First-principles data

| crystal | symmetry | case | method | surface energy [J/m2] | lab value |
|---|---|---|---|---|---|
| hexagonal NdZnSn | #194 | (10-10) surface, top layer half a plane of Nd, then ZnSn | r²SCAN | 1.37 | - |
| Cr2Te4O11 | P21/c | (100) surface, ending in O over Te, O and O | r²SCAN+U | 0.74 | - |
| ferruccite (sodium fluoroborate) | - | (001) surface, top layer F, then NaBF2 | r²SCAN | 0.18 | - |
| cubic Ge3Sb4O12 | #220 | (100) surface, top layer half a plane of Ge, then 2 O | r²SCAN | 0.93 | - |
| cubic EuSn3 | #221 | (110) surface, top layer half a plane of Sn, then EuSn | r²SCAN | 0.63 | - |
| half-Heusler TiPtSn | - | (100) surface, top layer half a plane of Pt, then TiSn | r²SCAN | 1.95 | - |
| Sc2WMn3 | C2/m | (001) surface, ending in half a plane of Mn over Sc | r²SCAN | 1.93 | - |
| monoclinic Rb2PaF7 | #15 | (20-1) surface, top layer half a plane of F, then half a plane of F and F | r²SCAN | 0.24 | - |
| tetragonal NdBi2O4Cl | #123 | (001) surface, top layer half a plane of Cl, then Bi | r²SCAN | 0.38 | - |
| orthorhombic Pt2B | #58 | (100) surface, top layer half a plane of B, then 2 Pt | r²SCAN | 1.85 | - |
| alpha-iron(III) oxide | - | (01-12) surface, top layer O, then Fe | r²SCAN+U | 1.32 | Fe2O3 (haematite, R-3c): mean surface energy = 1.357 J/m² (surface free energy in vacuo) |
| YP3O9 | P21/m | (001) surface, ending in YO over O and 2 O | r²SCAN | 0.84 | - |
| Li3PO4 | Pnma | (100) surface, ending in Li2O2 over PO | r²SCAN | 0.59 | - |
| orthorhombic Mn(OH)Cl | #62 | (100) surface, top layer OHCl, then Mn | r²SCAN+U+rVV10 | 0.53 | - |
| HfTaCr4 | F-43m | (110) surface, ending in half a plane of Cr over HfTaCr2 | r²SCAN | 3.35 | - |
| NaAlH4 | I41/a | (101) surface, ending in H over H, Al and H | r²SCAN | 0.32 | - |
| tetragonal BaMg4Sn2 | #136 | (211) surface, top layer Mg, then MgSn | r²SCAN | 0.64 | - |
| zircon-type yttrium arsenate | #141 | (110) surface, top layer 2 O, then YAs | r²SCAN | 0.99 | - |
| monoclinic Sr2W2N5 | #12 | (010) surface, top layer Sr2W2N5, then Sr2W2N5 | r²SCAN | 1.23 | - |
| Y2Co3Si5 | Ibam | (021) surface, ending in Y2Co3Si5 over Y2Co3Si5 | r²SCAN | 1.77 | - |
| banalsite (Na2BaAl4Si4O16) | #45 | (100) surface, top layer O (out of AlO3), then Si, AlO2 (out of AlO3) and 2 O | r²SCAN | 1.15 | - |
| Mg5Zn | P4/mmm | (100) surface, ending in half a plane of Mg2Zn over 3 Mg | r²SCAN | 0.81 | - |
| ZrCo3B2 | P6/mmm | (10-11) surface, ending in half a plane of Co over B | r²SCAN | 2.93 | - |
| half-Heusler DyNiBi | - | (110) surface, top layer DyNiBi, then DyNiBi | r²SCAN | 1.24 | - |